First-principles data

Within HSE06, AgInTe<sub>2</sub> (Pmc2<sub>1</sub>, no. 26) (remark: doubtful: it includes the strain energy of another functional's geometry) is found to have an energy relative to the Pna21 ordering of 4.738 meV/atom.